SG4 predicts that PtNiCo$_{2}$B$_{4}$ (Cm) (remark: doubtful: the cell and its end members may not have kept one structure) has a mixing enthalpy with respect to C2/m CoNiB$_{2}$ and C2/m CoPtB$_{2}$ of 10.48 meV/atom.